clean Si(100)-p(2×2) buckled-dimer surface after addition of 6.8 Br atoms per nm², recoil ejection of Br from the surface, 4.868 eV Br recoil perpendicular to and away from the surface, outermost site, 1 Br–Si surface bond, cell area 1.18 nm², 0 K, one run; r2SCAN molecular dynamics; magnetization integrated over the atomic spheres of the Br at 16.15 fs 0.00 μ_B; magnetization integrated over the atomic spheres of the Br at 34.85 fs 0.00 μ_B; magnetization integrated over the atomic spheres of the Br at 53.53 fs 0.00 μ_B; magnetization integrated over the atomic spheres of the Br at 81.35 fs 0.00 μ_B; magnetization integrated over the atomic spheres of the Br at 121.1 fs 0.46 μ_B
the gas-phase reaction Zn(iPrCp)2 → Zn(iPrCp) + iPrCp; ωB97M(2)//PBE0-D3(BJ) (remark: not checked against measurements); enthalpy of bond dissociation at 298 K 254.7 kJ mol⁻¹
aminated monoclinic HfO2(001), with 3.8 bridging NH2 and 3.8 bridging OH per nm², surface O atom (bonded to 2 Hf, and to Mo of the adsorbate; 0.4 Å below the adsorbate-free surface's top heavy atom) beside the adsorbed product of the step N-H* + MoO2Cl2 → N-MoO2Cl* + HCl, coverage 0.95 per nm²; PBEsol ΔSCF on r2SCAN+rVV10 geometries (remark: its lab check passed, but had no case like this; the surface is metastable, as it has a lower form; the product may have lower forms); O 1s core-electron binding energy (CEBE) from the adsorbate-free substrate's vacuum level on a scale anchored to one measured line 535.14 eV; O 1s CLS relative to the substrate component 0.33 eV
oxygen vacancy near the a-HfO₂/a-InGaZn₄O₇ interface, d = 1.8 Å from interface 1 into a-InGaZn₄O₇, first shell 1 Ga / 1 In / 2 Zn, EF = EV (a-InGaZn₄O₇), μ ref. O₂ molecule; HSE06 (remark: one site in one model; not converged with the cell's size; not checked against measurements); formation energy, charge state 0 3.32 eV
an isolated pair of neutral B and Ag atoms, lowest electronic state found, head-on collision, by centre-of-mass energy; scalar-relativistic r2SCAN (remark: not checked against measurements); minimum internuclear distance at a collision energy of 1 eV 1.506 angstrom; minimum internuclear distance at a collision energy of 3 eV 1.411 angstrom; minimum internuclear distance at a collision energy of 10 eV 1.233 angstrom; minimum internuclear distance at a collision energy of 30 eV 1.025 angstrom; minimum internuclear distance at a collision energy of 100 eV 0.796 angstrom; minimum internuclear distance at a collision energy of 300 eV 0.597 angstrom
one H atom captured in an O vacancy in a-InGaZnO_x (In:Ga:Zn = 2:1:1); HSE06 (relaxed in HSE06) (remark: a learned potential made the glass; not checked against measurements); spread (1σ) over sites in the reaction energy per H of H₂ gas filling the vacancy, with charge 0 empty and +1 filled and the Fermi energy at the CBM 0.32 eV; spread (1σ) over sites in the reaction energy per H of H₂ gas filling the vacancy, with charge +2 empty and +1 filled and the Fermi energy at the CBM 0.38 eV
wurtzite AlN with Sr on 8.33% of the cation sites and Zr on 8.33% of the cation sites, stress-free, one quasi-random Al40Sr4Zr4N48 cell; r2SCAN; clamped static relative permittivity perpendicular to the c axis 9.42; static k value along c at fixed strain 11.85
Ta in Im3̄m, under uniaxial tension along [110], all other stress components relaxed; r2SCAN (remark: past the first instability in r2SCAN); length of the most stretched Ta–Ta bond at 25% tensile strain 3.296 angstrom; length of the most stretched Ta–Ta bond at 27.5% tensile strain 3.347 angstrom; length of the most stretched Ta–Ta bond at 30% tensile strain 3.398 angstrom; length of the most stretched Ta–Ta bond at 32.5% tensile strain 3.448 angstrom; length of the most stretched Ta–Ta bond at 35% tensile strain 3.499 angstrom; length of the most stretched Ta–Ta bond at 37.5% tensile strain 3.550 angstrom